| Formula | Case | Method | Remark | Result |
|---|---|---|---|---|
| TiO₂ (anatase, (101) surface, no adsorbates) | ordered monolayer of the phosphonic acid C11H25O4P (R-PO(OH)2 → RPO3H* + H*, R = 11-hydroxyundecyl, H* on a surface anion), 2.58 molecules/nm², 1 per cell | rev-vdW-DF2 | this kind of calculation missed its lab check; such changes were mostly too negative | coating-induced vacuum level shift without band bending -0.79 eV |
| clean Cu(111) single-crystal surface | ordered monolayer of the alkyne C10H18 (R-C≡CH → RCC* + ½ H2, R = octyl), 4.55 molecules/nm², 1 per cell | BEEF-vdW on rev-vdW-DF2 geometries | this kind of calculation missed its lab check; such changes were mostly too negative | ΔWF upon coating -1.84 eV |
| clean Ta(110) single-crystal surface | ordered monolayer of the phosphonic acid C18H39O3P (R-PO(OH)2 → RPO3H* + ½ H2, R = octadecyl), 3.72 molecules/nm², 2 per cell | rev-vdW-DF2 | this kind of calculation missed its lab check; such changes were mostly too negative | ΔWF upon coating -2.33 eV |
| clean monoclinic WO₃(001) | ordered monolayer of the phosphonic acid C11H25O3P (R-PO(OH)2 → RPO3H* + H*, R = undecyl, H* on a surface anion), 1.84 molecules/nm², 1 per cell | optB88-vdW on rev-vdW-DF2 geometries | this kind of calculation missed its lab check; such changes were mostly too negative; protons moved, so the layer isn't quite the equation's product | coating-induced vacuum level shift without band bending -1.24 eV |
| hydroxylated α-Al₂O₃(0001) surface with 15.3 bridging OH groups per nm² | ordered monolayer of the aminosilane C22H49NSi (O-H* + R-SiMe2(NMe2) → O-SiMe2R* + HNMe2, R = octadecyl), 3.41 molecules/nm², 2 per cell | BEEF-vdW on rev-vdW-DF2 geometries | this kind of calculation missed its lab check; such changes were mostly too negative | coating-induced vacuum level shift without band bending 0.54 eV |
| uncoated Cu₂O(111) substrate | ordered monolayer of the phosphonic acid C2H7O3P (R-PO(OH)2 → RPO3H* + H*, R = ethyl, H* on a surface anion), 3.23 molecules/nm², 1 per cell | r2SCAN+rVV10 on rev-vdW-DF2 geometries | this kind of calculation missed its lab check; such changes were mostly too negative; a non-stoichiometric surface may be more stable; includes a rearrangement of the surface | coating-induced vacuum level shift without band bending -1.01 eV |
| uncoated TiN(100) substrate | ordered monolayer of the phosphonic acid C4H11O3P (R-PO(OH)2 → RPO3H* + ½ H2, R = butyl), 3.2 molecules/nm², 2 per cell | BEEF-vdW on rev-vdW-DF2 geometries | this kind of calculation missed its lab check; such changes were mostly too negative | ΔWF upon coating 0.48 eV |
| clean Au(111) single-crystal surface | ordered monolayer of the alkyne C10H18 (R-C≡CH → RCC* + ½ H2, R = octyl), 5.49 molecules/nm², 2 per cell | optB88-vdW on rev-vdW-DF2 geometries | this kind of calculation missed its lab check; such changes were mostly too negative; noisy by about 0.05 eV; without the herringbone reconstruction | ΔWF upon coating -2.22 eV |